CaPt4Si2 in P42/mnm, (111) surface by r2SCAN => surface energy 1.45 J/m2
GdMn₂ in R-3m, No. 166 by r2SCAN => density 7.47 g/cm³, energy above competing phases 42 meV/atom, cohesive energy 3.52 eV/atom, states at Fermi level 0.90 per eV per atom
hafnium germanate in I4₁/a, No. 88 by G0W0 with the Bethe-Salpeter equation (from r2SCAN) => energy of the lowest direct exciton by G0W0 and the Bethe-Salpeter equation 6.42 eV, calculated binding energy of the exciton that the optical gap counts 0.55 eV
silicon tetrafluoride in I-43m, No. 217 by r2SCAN+rVV10 => magnetic moment 0.00 μB/atom
ZnMnF₅ in C2/c, No. 15 by r2SCAN+U => formation energy -2.67 eV/atom
tin(IV) fluoride in I4/mmm, No. 139 by r2SCAN+rVV10 => formation energy -2.67 eV/atom [experimental value: formation enthalpy -1188 kJ/mol, or -2.463 eV/atom (298.15 K)]
TlFe(BO3)2 in R-3 by HSE06 => calculated least direct gap 3.48 eV
Mn₆Si₂B in P-62m, No. 189 by PBEsol => density 7.07 g/cm³, energy above competing phases 80 meV/atom, states at Fermi level 1.11 per eV per atom
Cu2WO5 in C2/m, (10-1) surface by r2SCAN => ionization potential 6.75 eV
ordered Zr₀.₂₅Ti₀.₇₅N in Cmmm, No. 65 by PBEsol => density 6.06 g/cm³, energy above competing phases 49 meV/atom, states at Fermi level 0.41 per eV per atom
TiCoPt in Pmmn by r2SCAN => volume 14.6 Å³/atom
LiAlGeS₄ in I-4, No. 82 by r2SCAN+rVV10 => density 2.65 g/cm³, energy above competing phases 12 meV/atom, cohesive energy 4.10 eV/atom
Mn11Pd21 in P4/mmm, (100) surface by r2SCAN => surface energy 1.65 J/m2
Cs4KHg3F12 in Im-3m by r2SCAN => shear modulus 15 GPa, Young's modulus 40 GPa
Mn3Al in I4/mmm by r2SCAN => formation energy -0.19 eV/atom
LiMnFeO4 in Imma by r2SCAN+U => bulk modulus 133 GPa
AgVO₂(TeO₃) in Pbcm, No. 57 by r2SCAN+U => magnetic moment 0.00 μB/atom
Li₂Ba₂Tl in C2/c, No. 15 by r2SCAN => magnetic moment 0.19 μB/atom
SrGd₂O₄ in Pnma, No. 62 by r2SCAN => shear modulus 61 GPa, Young's modulus 153 GPa
ZrVCl₆ in P-31m, No. 162 by r2SCAN+D4 => density 2.79 g/cm³, energy above competing phases 36 meV/atom
Hf₃WN₄ in Pm-3m, No. 221 by r2SCAN => formation energy -1.36 eV/atom
Na2AgF4 in P21/c by r2SCAN => density 4.06 g/cm³, energy above competing phases -12 meV/atom, cohesive energy 3.49 eV/atom
BaBe(PO₄)F in Cc, No. 9 by r2SCAN0 => formation energy -3.26 eV/atom
Eu3CdO in Pm-3m by HSE06 => bulk modulus in HSE06 40 GPa, shear modulus in HSE06 24 GPa, Young's modulus in HSE06 61 GPa